Calculated properties

Calculations on the Ca-Mg pair (CaGa–MgGa) in GaN (charge 0, spin 1, about C1 symmetry, nucleus: Ga with 4 N at 1.92 to 1.95 Å, 1.93 Å from the atom with the most spin) with HSE06 yield a Voronoi spin population of the atom of -0.007 electrons, a s contribution to the site's PAW-sphere spin magnetisation of -0.006 electrons, a p-orbital spin population in the atom's PAW sphere of -0.012 electrons and a d-orbital spin population in the atom's PAW sphere of 0.009 electrons.
With RPBE on r2SCAN geometries, we obtain for Y dissolved in Ta₄N₅ (#87) (chemical-potential range limited by precipitation of the pure elements or by vacancies forming spontaneously, without other compounds as competing phases) (remark: not checked against measurements; this route is in doubt) an activation energy for interstitial diffusion at equilibrium under Ta-rich conditions, referenced to the most stable site of 5.33 eV and an activation energy for interstitial diffusion at equilibrium under N-rich conditions, referenced to the most stable site of 7.10 eV.
Calculations on C on Si's site next to a vacancy of Si in zinc-blende SiGe (F-43m) (an ordered alloy, charge +1, Cs symmetry, local vibrational mode: the 3rd highest of 3) with r2SCAN (remark: the cell may be too small; may depend on the cell's size and k-points) yield a harmonic vibrational frequency shift on substituting ¹³C for the defect's ¹²C of -17.2 cm⁻¹.
With r2SCAN ΔSCF on r2SCAN+rVV10 geometries, we obtain for an N atom (bonded to 2 C and Si) of intact adsorbed SiH(NMe2)3 on bare cubic TaN(100), distorted (coverage 0.65 per nm²) (remark: its lab check passed, but had no case like this; the thin slab distorts; the surface is metastable, as it has a lower form; the slab is probably too thin, so it may be 0.4 eV off) an initial-state contribution to the N 1s core-level shift relative to the substrate peak of -1.05 eV.
With r2SCAN, we obtain for an O atom (bonded to 4 In; 3.43 Å from the defect) at an O vacancy (charge 0; the missing O was bonded to 1 In, 1 Ga and 1 Zn; nearest metals In at 1.8 Å, Ga at 2.5 Å, Zn at 2.6 Å, Zn at 2.7 Å and In at 3.3 Å) in a-InGaZnO (In:Ga:Zn = 3:2:1) (remark: such values missed their lab check; a learned potential made the glass; it may ionize in a larger cell) a ¹⁷O quadrupolar coupling constant C_Q of -1.62 MHz and an asymmetry parameter η of the electric field gradient tensor of 0.52.
With LAK on r2SCAN geometries, we obtain for an In atom (bonded to 5 O; 2.73 Å from the defect) at interstitial H (charge -1; as a hydroxyl; nearest metals Zn at 2.7 Å, In at 2.7 Å, In at 3.1 Å, Zn at 3.2 Å and Ga at 3.3 Å) in a-InGaZnO (In:Ga:Zn = 1:4:1) (remark: such values missed their lab check, which had only other elements; a learned potential made the glass; metals trap two of the electrons, and in HSE06 such forms are almost never as stable as charge +1) a ¹¹⁵In NQCC (C_Q) of -121 MHz.
With r2SCAN+rVV10, we obtain for a free-standing (010) film of 2 cation layers cut from polar orthorhombic (Pca21) HfO2 (polar axis c, in-plane lattice relaxed, with areas as cut, bare) (remark: not checked against measurements; the film left that phase as it relaxed, and what it became depends on the search) a slab energy in excess of the bulk crystal divided by the total area of both surfaces of 1.082 J/m2 and an E_rel (reference: bulk monoclinic P21/c) of 933.7 meV per cation.
Calculations on the B-O pair (BC–OC) in C (#227) (charge 0, spin 1/2, about Cs symmetry, nucleus: B with 3 C at 1.56 to 1.58 Å and 1 O at 1.58 Å, part of the defect, 2.81 Å from the atom with the most spin) with HSE06 (remark: in a test radical the isotropic part was over 25% off the all-electron value) yield a boron-11 hyperfine tensor eigenvalue closest to zero of -0.69 MHz, an intermediate-magnitude principal value of the ¹¹B hyperfine tensor of -1.24 MHz, a ¹¹B principal hyperfine component A_zz (largest in magnitude) of 2.59 MHz and a core-polarization contribution to the ¹¹B isotropic hyperfine coupling constant of -0.05 MHz.
With r2SCAN with HSE06 band edges, we obtain for Ti replacing In (TiIn) in AlInP₂ (#115) (remark: such peaks were too low in GaN; this method missed its lab check on levels) a PL band maximum ħω_max for radiative capture of a CBM electron in charge state +1 of 1.12 eV.
With r2SCAN, we obtain for an O atom (bonded to 3 In and 1 Zn; to 4 In without the defect; 3.08 Å from the defect) at an O vacancy (charge +2; the missing O was bonded to 2 In and 2 Zn; nearest metals Zn at 2.1 Å, In at 2.3 Å, Zn at 2.5 Å, In at 3.0 Å and In at 3.6 Å) in amorphous indium zinc oxide with an atomic In:Zn ratio of 1:1 (remark: not checked against measurements; a learned potential made the glass; includes a lasting rearrangement of the glass; without the cell's charged background, about 0.2 eV higher per unit of positive charge; with the core hole its sign may differ) an O 1s XPS binding energy shift (initial-state approximation) referenced to the mean of all O sites in the defect-free film of 0.03 eV and an initial-state O 1s core-level shift (CLS) from the same atom's binding energy in the pristine structure of -0.29 eV.
With RPBE on r2SCAN geometries, we obtain for one impact of a neutral 50 eV Ar atom on β-phase Si₃N₄(0001) bearing NH₂ and NH at 6.0 and 6.0 per nm², after addition of HCl at 5.3 per nm² (along the surface normal, aiming point 0.1 Å from the uppermost Si atom, trajectory missing H 4.1 Å above the top by 1.22 Å and H 3.1 Å above the top by 0.33 Å, 0 K slab, at the instant of maximum force on the projectile) (remark: not checked against measurements; one trajectory, not a mean) a potential energy referenced to the undisturbed surface and a distant projectile of 10.37 eV.
Calculations on the band of the Al-N stretch of NH2 bonded to Al (mixed with the motion of the slab's own bonds; rock of NH2 bonded to Al; 4 modes per cell) at the reacting site before the step N-H* + Hf(NMe2)4 → N-Hf(NMe2)3* + HNMe2 on AlN(101̄0) fully covered with Al–NH₂ and N–H groups (one adsorbate per top-layer Al or N) (in-plane cell area of 0.9 nm²) with r2SCAN+rVV10 yield a lowest harmonic frequency in the band of 710 cm⁻¹, a harmonic wave number of the uppermost mode in the band of 754 cm⁻¹, a harmonic frequency (E ⊥ surface) of 753 cm⁻¹ and a harmonic frequency for in-plane polarization of 723 cm⁻¹.
With ωB97X-D3(BJ), we obtain for the gas-phase insertion Al(CH3CH(CH3)O)(CH3)2 + SiHCl → Al(CH3CH(CH3)O)(SiHClCH3)(CH3) a S(products) − S(reactants) at 298 K and 1 bar of -189.9 J/(mol K) and a change in zero-point energy on reaction of 14.0 kJ mol⁻¹.
Calculations on interstitial oxygen in amorphous indium gallium oxide (In:Ga = 1:5) (at a site where it rests at charge 0 as a peroxide ion, with O bonded to Ga at 1.86 Å, Ga at 2.35 Å, and O bonded to Ga at 2.04 Å, Ga at 2.19 Å, In at 2.32 Å, Fermi level at the conduction band minimum, against ½O2) with HSE06 (remark: a learned potential made the glass; not checked against measurements, and a related check on crystals missed; a single hole may be bound too weakly; one site in one model; includes a lasting rearrangement of the glass) yield a formation energy in charge state -1 of -0.08 eV.
Calculations on the surface step SiCl* + H* → HCl* + Si* over Co/Si-terminated CoSi₂(110) with harmonic transition-state theory on RPBE//rev-vdW-DF2 yield a log10 of the forward rate constant in site⁻¹ s⁻¹ at 200 °C and unit coverages of -6.0, a log10 of the forward rate constant in site⁻¹ s⁻¹ at 300 °C and unit coverages of -2.5, a log10 of the forward rate constant in site⁻¹ s⁻¹ at 400 °C and unit coverages of -0.1 and a log10 of the reverse reaction rate per site in s⁻¹ at unit coverages and 300 °C of 9.7.
Calculations on the ligand transfer F* + AlCl(CH3)2 → Cl* + AlF(CH3)2, which hands Cl to a top Zr atom (originally bonded to 6 F) on (1̄11)-oriented β-ZrF₄ surface (surface area of 1.80 nm² per cell) with r2SCAN+rVV10 yield a zero-point vibrational energy correction to the barrier from the adsorbed state of -0.01 eV, a zero-point vibrational energy correction to the TS energy, with separated reactants as the zero of energy of 0.04 eV, a zero-point correction to the adsorption energy before reaction of 0.05 eV and a zero-point vibrational energy correction to the overall reaction energy, separated reactants to separated products of 0.00 eV.